formula  space group  theory  result
LiMn3Se2S4  P-3m1  r²SCAN+rVV10  mean imaginary dielectric constant ε₂ due to interband transitions at wavelengths of 800 to 2500 nm 14
AuPbO2  P-1  HSE06  theoretical VBM–CBM gap 1.3 eV
BiAcLiH  P3m1  HSE06  theoretical VBM–CBM gap 1.8 eV
TlFrH  R-3m  r²SCAN+rVV10  imaginary part of the interband dielectric function at 3 eV 4.3; imaginary part of the interband dielectric function at 5 eV 4.0
In2CdMgCl6  P4mm  r²SCAN+rVV10  density of states effective mass for electrons 0.38 mₑ; effective density of states in the conduction band at room temperature 5.9e+18 per cm³; CB1–CB2 separation 1.77 eV; effective mass of holes 1.4 mₑ; density-of-states mass m_d* for holes 2.6 mₑ; valence-band effective DOS at room temperature 1.1e+20 per cm³
GaZn2PdCa  Imm2  r2SCAN  imaginary part of the interband dielectric function at 0.5 eV 65; imaginary part of the interband dielectric function at 0.75 eV 50; imaginary part of the interband dielectric function at 1 eV 30; imaginary part of the interband dielectric function at 1.25 eV 27; imaginary part of the interband dielectric function at 1.5 eV 20; imaginary part of the interband dielectric function at 2 eV 12
In6ZnSb2  P-62m  r²SCAN+rVV10  imaginary part of the interband dielectric function at 0.5 eV 106; imaginary part of the interband dielectric function at 0.75 eV 99; imaginary part of the interband dielectric function at 1 eV 75; imaginary part of the interband dielectric function at 1.25 eV 60; imaginary part of the interband dielectric function at 1.5 eV 57; imaginary part of the interband dielectric function at 2 eV 35
RuNi2Li3O6  C2/m  r²SCAN+U  number of 3d electrons per nickel atom in filled states 8.2; mean energy of the filled nickel 3d states measured from the valence band edge -2.76 eV; number of 4d electrons per ruthenium atom in filled states 5.6; mean energy of the filled ruthenium 4d states measured from the valence band edge -4.29 eV; number of 2p electrons per oxygen atom in filled states 5.1; mean energy of the filled oxygen 2p states measured from the valence band edge -3.18 eV
Ca2Pd5Bi  I4mm  r2SCAN  theoretical band gap with SOC 0.00 eV
PbCdC2O6  R-3  r²SCAN shifted to the HSE06 gap  photon energy hν at the 1 per micron onset of direct absorption 5.40 eV; theoretical onset energy in excess of the band gap E_g 0.47 eV; photon energy hν at the 10 per micron onset of direct absorption 5.70 eV; direct absorption coefficient at 589 nm 0.00 per μm; limiting efficiency of a 0.5-micrometre-thick solar cell based on the direct absorption spectrum 0.0 %
Ca3Pt4Ga2  C2/m  r2SCAN  R(450 nm) 46 %; R(550 nm) 49 %; R(633 nm) 53 %; R(650 nm) 55 %
La2Co2In  Cmmm  r2SCAN  total magnetic moment per atom 0.0 μB/atom